Computed values

crystal  space group  system  functional  remark  result  measured
(100) anatase TiO2 surface  I41/amd  film 3.8 angstroms in thickness  DFT-HSE06  -  calculated min. direct gap 4.698 eV  bulk TiO2 (anatase, I41/amd): smallest direct gap = 3.5 eV
ordered Ga0.6Al0.4As  P1  neutral V_{As} (site 3 of 5), simulation box of 30 atoms  DFT (LDA)  doubtful: the moment doesn't fit the electron count, so bands are partly filled on this k-mesh  net magnetic moment of the simulation cell (spin only) 0.752 Bohr magnetons; largest atomic spin magnetic moment 0.171 Bohr magnetons  -
Sn4Pd  Ccce  -  DFT-r2SCAN  -  density of electronic states g(E) within roughly 0.2 eV on either side of the Fermi level 0.327 states/eV per atom  -
TaSiC2  P3m1  Ga_{Si} (site 3 of 3), 1 in every 9 substituted  DFT-PBE  -  a-axis lattice constant 3.243 Å; cell length c 16.54 Å; mean dopant–neighbour distance over the 4 closest atoms 2.102 Å; relative change in volume per atom 1.226 %  -
Zn3HgSe2Te2  Pmm2  neutral V_{Zn} (site 3 of 3), simulation box of 32 atoms  DFT-PBEsol  -  calculated widest gap in the density of states around E_F 0.358 eV; calculated highest occupied to lowest unoccupied eigenvalue gap 0.000 eV  -
Ta2Co  I4/mcm  (101) surface, 3.9 Å film  DFT-PBE  -  specific surface energy 2.7 J/m^2  -
Ba6N2BiSb  P-6m2  -  DFT-PBE  doubtful  Hill-averaged Poisson ratio 0.324  -
ordered GaTe0.5Se0.5  P63mc  sheet, 1 ML  DFT (LDA)  -  m_e* 0.15 m0  -
ZrHfN2Cl2  R3m  sheet, 3L  PBE+D3(BJ)  -  calculated energy gap 2.0 eV  -
(010) NiPtCo2Fe2 surface  Amm2  film 5.5 angstroms in thickness  DFT-r2SCAN  -  magnetization M 1.9 μB/atom  -
Sn4Pb2Se3Te3  P2/m  neutral Te_{Pb} (next to 2 Se and 4 Te), pure-element reservoirs, 24-atom supercell  MACE-MPA-0 (machine-learned potential)  -  formation enthalpy 1.4 eV  -
Ge5Si9  R3m  As substituting for Ge (site 4 of 5), 1 in 15  DFT-r2SCAN  -  substitution energy 0.7 eV  -
ordered CdS0.6Te0.4  I-4m2  -  PBE+D4  -  hole eff. mass (directional harmonic avg.) 0.176 m0  -
CuAu-ordered Al0.5Ga0.5N  -  neutral N_{i}, simulation box of 32 atoms  DFT-PBEsol  -  net magnetic moment of the simulation cell (spin only) 1 Bohr magnetons; largest atomic spin magnetic moment 0.297 Bohr magnetons  -
WMo3Se4Te4  P3m1  S substituting for Te (site 2 of 4), 1 in 12  rVV10  -  substitution energy -1.2 eV  -
(110) Cu surface  -  film 18.9 angstroms in thickness  PET-OMAD-S (machine-learned potential)  -  specific surface energy 2.0 J/m^2  Cu (Fm-3m): mean surface energy = 1.67 J/m²
Ga2Al4As3Sb3  Cm  Se substituting for Sb (site 1 of 3), 11.1% Se  PW91  -  calculated widest gap in the density of states around E_F 0.511 eV; calculated highest occupied to lowest unoccupied eigenvalue gap 0.000 eV  -
Pb3SnMgSe3Te2  Cm  -  DFT-PBE  -  density 6.883 g/cm3; average nearest-neighbor distance 2.921 Å; a-axis lattice constant 13.79 Å; b-axis lattice constant 6.295 Å; cell length c 9.813 Å; lattice parameter β (conventional cell) 134.6 °  -
ordered BeTe0.75Se0.25  P-43m  As_{Te}, 1 in every 12 substituted  r²SCAN+D4  doubtful: it includes the strain energy of another functional's geometry  substitution energy 1.2 eV  -
Cd6SSe5  P3m1  As substituting for Se (site 3 of 5), 1 in 15  WC  -  calculated widest gap in the density of states around E_F 0.320 eV; calculated highest occupied to lowest unoccupied eigenvalue gap 0.000 eV  -
(101) Bi2O2Se surface  I4/mmm  film 11.1 angstroms in thickness  PBE0@PBE  -  calculated min. direct gap 2.833 eV  -
(001) CrB-type CaSi surface  -  film 9.7 angstroms in thickness  DFT-r2SCAN  doubtful  density of electronic states g(E) within roughly 0.2 eV on either side of the Fermi level 0.211 states/eV per atom  -
CdZn5TeS2Se3  Cm  -  Stillinger-Weber (force field)  -  volume 24 Å^3/atom  -
Sn2TiS3Se3  R3  sheet, 3L  r²SCAN+D3(BJ)  -  average nearest-neighbor distance 2.527 Å; distance between the outermost atomic planes 15.05 Å; mean layer spacing 6.048 Å  -